Computed values

Calculations on Ta_Ga in zinc-blende gallium monoarsenide (spin-1/2 center with net charge +1 and nearly D2d geometry) with PBEsol on HSE06 geometries yield a total spin population on the As atoms of 0.13 electrons, a total spin population on the Ga atoms of 0.17 electrons and a total spin population on the Ta atoms of 0.70 electrons.